formula & case & method & remark & result \\
\hline
GeSe (amorphous) & reaction Ge-Se + HF → Ge-F + H-Se of one molecule with one Ge-Se bond, one selected typical bond of 2.4 Å, first shell of 2 Se and 2 Ge around the attacked Ge and 2 Ge around the departing Se, whose bond angle is 96° & r2SCAN+rVV10 & a learned potential made the glass & zero-point correction to the energy of the molecule beside the bond before it reacts (relative to the free gas and the empty glass) 0.05 eV \\
BPSG with an atomic ratio B:P:Si = 3:2:14 (modeled as Si$_{28}$B$_{6}$P$_{4}$O$_{75}$) & reaction P=O + HCl → P(Cl)-OH of one molecule with one P=O bond, at a 1.45 Å bond chosen as representative, where the P under attack has four O neighbors at 1.45, 1.56, 1.56 and 1.58 Å and the O of the double bond is bonded to 1 P & r2SCAN+rVV10 & the glass is a bond-switching model; includes a lasting rearrangement of the glass & zero-point correction to the energy of the molecule beside the bond before it reacts (relative to the free gas and the empty glass) 0.05 eV; zero-point correction to the reaction energy (from the free gas and the empty glass) 0.15 eV \\